Computed values

| crystal | space group | theory | remark | enthalpy of formation [eV atom⁻¹] |
|---|---|---|---|---|
| monoclinic Lu₄O₄H₃F | Pm | r²SCAN | - | -2.87 |
| tetragonal Au₄ZnGe₂ | P4/mmm | optB88-vdW | doubtful: it includes the strain energy of another functional's geometry | 0.07 |
| tetragonal MoRu₃Si₂ | P4/mmm | HSE | doubtful: it includes the strain energy of another functional's geometry | -0.60 |
| tetragonal FeNi₃Al₄ | P4/mmm | GGA-PBEsol | - | -0.60 |
| cubic Li₆SbO₅I | F-43m | vdW-DF2 | - | -2.00 |
| tetragonal LaYV₂O₈ | I-4m2 | TM | - | -3.07 |
| CaNi3In2 | P6/mmm | r²SCAN | - | -0.19 |
| cubic MgScCuZn | F-43m | WC | - | -0.27 |